{"compound": "HF attack on cluster-modeled low-k organosilicate (Si(OH)3-CH3) in water with Si-C bond rupture", "system": "6 further explicit waters, etchant at 1 mol/L, associative path", "method": "PBE0-D3(BJ)/SMD//B3LYP-D4", "remark": "this method missed its lab check", "ΔG of the reactant complex vs. separated reactants (25 °C) [kJ/mol]": 14.2, "ΔG_TS1 referenced to the separate reactants (Si–F bond making and H transfer, T = 25 °C) [kJ/mol]": 74.3, "free energy of the adduct intermediate relative to the isolated reactants at 25 °C [kJ/mol]": 39.1, "free energy of the second transition state (Si–C bond breaking, 3 hydrogen transfers) with respect to the isolated reactants at 25 °C [kJ/mol]": 168.1, "Gibbs free energy of the product complex relative to the separated reactants at 25 °C [kJ/mol]": -78.8}
{"compound": "the reaction RhCl(PF3)2* + BH2* → Rh(PF3)2* + BH2Cl* on Rh(100)", "method": "harmonic transition-state theory on optB88-vdW//rev-vdW-DF2", "remark": "the same calculation in rev-vdW-DF2 missed its lab check on barriers; a bond is so stretched that an adsorbate may be little more than its pieces; only an estimate, as no saddle converged; further bonds break past the saddle", "log10 of the forward rate constant in site⁻¹ s⁻¹ at 200 °C and unit coverages": 3.3, "log10 of the forward rate constant in site⁻¹ s⁻¹ at 300 °C and unit coverages": 4.9, "log10 of the forward rate constant in site⁻¹ s⁻¹ at 400 °C and unit coverages": 6.0}
{"compound": "InN (space group P63mc) doped with 2.0×10²¹ cm⁻³ Sn (6.25% of the In sublattice)", "system": "periodic array of neutral dopants, at the undoped r2SCAN lattice, no spin-orbit coupling", "method": "LAK on r2SCAN geometries", "remark": "the same calculation in HSE06 missed its lab check", "theoretical host band gap change from the same number of free electrons alone (jellium countercharge, no dopant atoms) [eV]": -0.041, "blue shift of the absorption edge of the undoped host at the same electron concentration in jellium [eV]": 2.250, "electron effective mass from the plasma frequency (undoped host in jellium, same n) [m₀]": 0.556, "intraband plasma frequency of the pure host at equal electron doping with a homogeneous neutralizing background [eV]": 2.23}
{"compound": "amorphous Ga-Zn-O with Ga:Zn = 5:1", "system": "O atom (of a hydroxyl; neighbours Ga at 2.03 Å (which has 5 O), Zn at 2.09 Å (5 O), Ga at 2.10 Å (4 O); H at 1.009 Å; 1.01 Å from the defect) at interstitial H (charge -1; as a hydroxyl; nearest metals Ga at 2.3 Å, Ga at 2.4 Å, Ga at 2.4 Å, Zn at 2.7 Å and Ga at 3.1 Å)", "method": "HSE06 on r2SCAN geometries", "remark": "such values missed their lab check; a learned potential made the glass; metals trap two of the electrons; includes a lasting rearrangement of the glass", "C_Q(¹⁷O) [MHz]": 5.41, "asymmetry parameter η of the electric field gradient tensor": 0.53}